[rev-vdW-DF2] otherwise H-saturated Si(111) surface, band of the Si-H stretch of SiH bonded to two Cl and Si (one mode per cell) at the reacting site after the step SiH2Cl2(g) → SiHCl2* + H* (at two neighbouring top atoms (bare Si and bare Si)), 1.2 nm² surface cell (remark: the product may have lower forms): harmonic wavenumber = 2146 cm-1